Calculated properties

According to HSE06 hybrid DFT, Lu5Y6AgO18 in Cm has a calculated direct band gap of 2.06 eV and a calculated band gap in the presence of spin-orbit coupling of 2.00 eV.
According to r2SCAN meta-GGA, a neutral oxygen-site vacancy in ordered Ga0.5Al1.5O3 in R3 has a ΔM_tot per vacancy of 0.00 μ_B.
At the r2SCAN meta-GGA level, Mg4Co7Ge in P-3m1 (remark: the magnetic order is undecided) shows a maximum on-site magnetic moment of 2.01 μ_B, a magnetic polarization J of 0.00 T, a magnitude of the spin polarization at the Fermi level of 0.00 % and a FM stabilisation energy against the most favourable competing order of -3.9 meV per magnetic atom.
According to r2SCAN meta-GGA, the SrTiN2 (001) surface in P4/nmm (remark: on (001), with the saddle 0.40 eV below the gas) has a dissociative adsorption barrier of gas-phase NH3 (r2SCAN) of 0.00 eV.
According to r2SCAN+U, Ti7V8SiO28 in P1 has a shear modulus μ of 52 GPa and a tensile modulus of 139 GPa.
At the a calculation of effective masses (r2SCAN on HSE06's structure, without spin-orbit coupling) level, Ag4SnGe3P4H12I8Br4 in P1 shows a direction-averaged hole mass of 0.54 m_e, a minimum eigenvalue of the hole effective-mass tensor of 0.34 m_e, a largest principal effective mass of holes of 1.26 m_e, a valence-band DOS effective mass of 0.56 m_e, a separation ΔE between the top valence band and the next lower band at the hole band edge of 0.52 eV and a minimum VB1–VB2 splitting over states near the VBM of 0.42 eV.
At the r2SCANh level, HfPtGe in P63mc shows a total magnetic moment per atom of 0.00 μB per atom.
According to r2SCAN meta-GGA, TiSi8N12 in P2_1/m has a formation energy per atom of -1.28 eV per atom.